Q: What does rev-vdW-DF2 give for the band of the bend of SeH bonded to Si (one mode per cell) at the reacting site after the step H2Se(g) → SeH* + H* (at the two atoms of one dimer (bare Si and bare Si)) on otherwise Cl-covered Si(001)-2×1 (2.4 nm² cell) (remark: the product may have lower forms)?
A: The harmonic wavenumber is 651 cm-1.

Task: estimate the r²SCAN+rVV10 result for a freestanding Hf0.5Zr0.5O2 membrane with (-101) faces and 8 cation layers, derived from the monoclinic P21/c polymorph (Hf and Zr planes interleaved one by one, 2×1 periodic cell, both faces bare) (remark: not checked against measurements).
Answer: out-of-plane distance between metal-ion layers 1 and 2, numbered from each free surface and averaged over the two 1.732 Å, out-of-plane distance between metal-ion layers 2 and 3, numbered from each free surface and averaged over the two 1.861 Å, out-of-plane distance between metal-ion layers 3 and 4, numbered from each free surface and averaged over the two 2.010 Å and out-of-plane distance between metal-ion layers 4 and 5, numbered from each free surface and averaged over the two 1.903 Å

Q: What does ωB97X-D3(BJ) give for gaseous Hf(NMe2)(OH)2⁻ (singlet, anion of: (dimethylamido)dihydroxohafnium)?
A: The Hf–N distance is 2.071 Å, the central atom–ligand distance d(Hf–O) is 1.995 Å, the smallest nitrogen–hafnium–oxygen angle is 115 degrees, the θ_max(N–Hf–O) is 116 degrees and the O–Hf–O interatomic angle is 123 degrees.

Task: estimate the harmonic transition-state theory on optB88-vdW//rev-vdW-DF2 result for Ti(NH3)F2* → TiF2* + NH3* on N/Ti-terminated TiN(100) (remark: the same calculation in rev-vdW-DF2 missed its lab check on barriers).
Answer: lg(k_fwd/s⁻¹) at 200 °C 6.7, lg(k_fwd/s⁻¹) at 300 °C 7.7, lg(k_fwd/s⁻¹) at 400 °C 8.4 and log₁₀(k_−1/s⁻¹), reverse step, per site with θ = 1 for each reacting adsorbate, T = 300 °C 9.3

Task: estimate the transition-state theory on rev-vdW-DF2//r²SCAN+rVV10 result for Mo(CO)6 adsorbed on a full inhibitor layer of pivalic acid (bound by tBuCOOH → C5H9O* + O* + ½ H2; 2.6 per nm²), less one molecule per cell, on Mo(110) (clean surface) (simulation cell cross-section 1.54 nm²) (remark: not checked against measurements; with estimated vibrations).
Answer: Arrhenius desorption activation energy of the intact molecule at 250 °C 0.80 eV, base-10 logarithm of the rate constant for desorption of the intact molecule in s⁻¹ at 150 °C 11.0 and base-10 logarithm of the rate constant for desorption of the intact molecule in s⁻¹ at 250 °C 12.9

Q: What does rev-vdW-DF2 give for the formation of SiH3* and hfac* from SiH3OC(CF3)(CHC(CF3)(O))* on the (111) facet of Cu (hfac: hexafluoroacetylacetonate) (remark: this method missed its lab check; it probably has a faster way to split)?
A: The energy barrier for the surface reaction from the adsorbed initial state is 0.51 eV and the TS energy vs. gas-phase reactant is -0.28 eV.

Q: What does r2SCAN give for HfO2, antipolar o-phase (Pbca), Ta on 12.5% and compensating vacancies on 3.12% of cation sites (fully relaxed, single Hf27Ta4O64 SQS) (remark: not checked against measurements)?
A: The ΔE relative to the polar Pca2_1 phase is -17.4 meV per formula unit.

Q: What does r²SCAN+rVV10 give for a surface O atom (bonded to 2 Al, and to Al of the adsorbate; accepting an H bond from O; 0.1 Å above the adsorbate-free surface's top heavy atom) beside the adsorbed product of the step O-AlEt2* + H2O → O-AlEt(OH)* + C2H6 (earlier: AlEt3 monomer binds at O-H and loses Et as C2H6) on hydroxylated alpha-phase Al2O3 (0001) with 15.3 × 10¹⁴ bridging OH groups per cm² (0.73 nm⁻² coverage) (remark: the product may have lower forms)?
A: The shortest O–Al bond is 1.80 Å, the longest O–Al bond length is 1.90 Å, the bond length between surface O and adsorbate Al is 1.76 Å and the H-to-acceptor distance in the hydrogen bond received from oxygen is 2.26 Å.

Q: What does a collision-limit estimate on PBE0-D3(BJ) give for the gas-phase reaction Fe(C6H6)(dmbd) → Fe(dmbd) + C6H6 (dmbd: 2,3-dimethylbutadiene) (remark: not checked against measurements)?
A: The upper limit of log10 k∞ (k∞ in s⁻¹) at 200 °C is 3.5, the upper limit of log10 k∞ (k∞ in s⁻¹) at 300 °C is 6.5 and the upper limit of log10 k∞ (k∞ in s⁻¹) at 400 °C is 8.6.

Task: estimate the r²SCAN+rVV10 result for (cyclopentadienyl)trimethoxohafnium adsorbed on Co(0001) (clean surface) (simulation cell cross-section 0.84 nm²) (remark: crowded by its periodic images).
Answer: energy of molecular adsorption, with negative values meaning bound -2.08 eV

Task: estimate the PBE0-D3(BJ)/SMD//B3LYP-D4 with 12 explicit outer waters result for the aqueous half-reaction [Cu(C3H4N2)2(H2O)3]²⁺ + e⁻ ⇌ [Cu(C3H4N2)2]⁺ + 3 H2O (ligand, in any protonation state: imidazole) (remark: the method's mean absolute error on like measurements is 0.19 V).
Answer: standard redox potential (vs. SHE) 0.43 V

Q: What does r²SCAN on r²SCAN+rVV10 geometries give for a surface Rh atom (bonded to H and 9 Rh, and to C of the adsorbate; level with the adsorbate-free surface's top heavy atom; one of 2 alike) beside reacted GaEt3 (split into C2H5Ga (on Rh) and 2 × C2H5 (on Rh)) on bare Rh(111) slab (1.01 nm⁻² coverage) (remark: other products may be lower)?
A: The Bader charge on Rh in the ground state is 0.03 e, the final-state Bader charge of Rh, including the core-hole charge is -0.09 e and the max–min spread in initial-state Rh 3d5/2 chemical shifts among like atoms is 0.08 eV.

Q: What does r²SCAN+rVV10//rev-vdW-DF2 give for SiH2Cl2(ads) → SiH2Cl(ads) + Cl(ads) on Si-terminated PtSi(011) (axes b < a < c) (remark: not checked against measurements)?
A: The reaction energy E_rxn, non-interacting separate adsorbates is -1.58 eV.

Task: estimate the transition-state theory on RPBE-D3(0) on r²SCAN+rVV10 geometries result for a single HCl molecule on freestanding graphene with a pore formed by removing two fused rings (ten carbons) and capping each of the 8 edge atoms with one H (remark: not checked against measurements; rough, by a factor of ten or more; no tunnelling).
Answer: base-10 logarithm of the membrane-crossing rate per opening in s⁻¹ from the gas phase at 1 bar and 25 °C 6.8 and base-10 logarithm of the membrane-crossing rate per opening in s⁻¹ from the gas phase at 1 bar and 400 °C 6.3

Task: estimate the PBE0-D3(BJ)/SMD//B3LYP-D4 result for the aqueous cleavage of the W-O bond of WO2(OH)-OWO2OH (a cluster model of WO3) by F⁻ (3 further explicit waters, etchant at 1 mol/L, a path on which the metal first binds the new group) (remark: this method missed its lab check; the metal has fewer neighbors than in many solids, so may react far more easily than its film; the metal may hold too few waters; ωB97M-V's barriers on metals are below measured ones; forms with a further bridge, which can be much lower, were left out).
Answer: Gibbs free energy of activation ΔG‡ at 25 °C for the greatest climb from the reactants or any previously reached minimum 33.2 kJ/mol and log10(k_Eyring/s⁻¹) per bond at 25 °C with 1 mol/L etchant 7.0

Task: estimate the ωB97M-V//ωB97X-D3(BJ) result for the gas-phase dissociation HfCpF3⁺ → HfCpF2 + F⁺ (remark: not checked against measurements).
Answer: dissociation energy at 0 K 14.86 eV

Q: What does HSE06 on r²SCAN geometries give for an O atom (neighbours Ga at 1.87 Å (which has 3 O), Zn at 2.06 Å (4 O), In at 2.17 Å (5 O), Zn at 2.24 Å (4 O); 3.23 Å from the defect) at an O vacancy (charge +1; the missing O was bonded to 2 Ga and 1 Zn; nearest metals Ga at 1.6 Å, Zn at 2.2 Å, Ga at 2.7 Å, Zn at 2.9 Å and Ga at 3.4 Å) in amorphous phase of In-Ga-Zn-O with 2:1:2 cation stoichiometry (remark: not checked against measurements; a learned potential made the glass; this form is never the stable one in HSE06)?
A: The isotropic component of the ¹⁷O hyperfine tensor is -28.6 MHz, the principal ¹⁷O hyperfine coupling constant of smallest magnitude is -18.2 MHz, the ¹⁷O hyperfine tensor eigenvalue of second-largest magnitude is -18.5 MHz and the largest-magnitude ¹⁷O A-tensor principal component is -48.9 MHz.

Task: estimate the RPBE on rescaled PBEsol geometries result for a free-standing (110) slab, 0.2 nm thick, of cubic CoAl (Pm-3m) (number of atomic layers N = 1) (remark: not checked against measurements).
Answer: E − E_bulk per atom at 0 K 1.296 eV atom⁻¹ and effective surface energy γ_eff at 0 K (excess energy per nominal area) 1.78 J/m²

Task: estimate the HSE06 on r²SCAN geometries (VASP) result for Tl_Si at the (111) intrinsic stacking fault in cubic SiC (F-43m) (charge q = -1, vs. the same site in the bulk on the polar fault's lower-energy side) (remark: not checked against measurements; uncertain by about 0.01 eV from the potential step across the fault).
Answer: E_seg (hexagonal stacking, 0.3 Å from the fault midplane toward the cation face) 0.104 eV and relative defect energy ΔE at a hexagonal (h) site 2.2 Å from the fault mid-plane towards the anion-polar face -0.034 eV

Q: What does r2SCAN give for an O atom (bonded to 3 In and 1 Zn; 3.60 Å from the defect) at interstitial H (charge +1; as a hydroxyl; nearest metals Ga at 2.3 Å, Zn at 2.5 Å, Zn at 2.5 Å, In at 2.6 Å and Zn at 2.7 Å) in InGaZnO4 in the amorphous state (remark: not checked against measurements; a learned potential made the glass; without the cell's charged background, about 0.2 eV higher per unit of positive charge; with the core hole its sign may differ)?
A: The O 1s BE shift (initial state only) vs. mean O BE of the defect-free film is 0.33 eV and the defect-induced initial-state shift in the O 1s binding energy of the same atom is 0.07 eV.

Task: estimate the ωB97M-V//PBE0-D3(BJ) result for the gas-phase reaction SiH3(NsBu2) + H2O → SiH2(NsBu2)(OH) + H2.
Answer: reaction enthalpy at 298 K -98.0 kJ/mol, reaction Gibbs free energy at 298 K and 1 bar -85 kJ/mol, reaction Gibbs free energy at 500 K and 1 bar -77 kJ/mol and reaction Gibbs free energy at 700 K and 1 bar -70 kJ/mol

Task: estimate the r²SCAN+rVV10 result for one Cu atom on a free-standing 1H-MoSe2 sheet with a MoSe3 vacancy complex cut from the top side, three Se neighbours of the missing Mo being absent (adsorbed from below).
Answer: Cu Bader charge 0.29 e, Hirshfeld atomic spin moment, Cu 0.03 μB, net spin magnetization 1 μB, distance of closest approach between Cu and Se atoms 2.29 Å and distance of closest approach between Cu and Mo atoms 2.96 Å

Q: What does RPBE give for Ca_Si–V_Si defect complex in rhombohedral CaSi2 (R-3m) (remark: not checked against measurements)?
A: The E_bind (Si vacancy and Ca on Si's site, positive = bound) is 2.06 eV.

Task: estimate the r²SCAN+rVV10 result for (La,Sc):Hf0.5Zr0.5O2, tetragonal P42/nmc, 6.25% La plus 6.25% Sc cation-site substitution with compensating vacancies on 3.12% of O sites (fully relaxed, single Hf14Zr14La2Sc2O62 SQS) (remark: not checked against measurements; the tetragonal cell is distorted, and is tetragonal only on average).
Answer: average ion-clamped dielectric constant ε∞ 4.85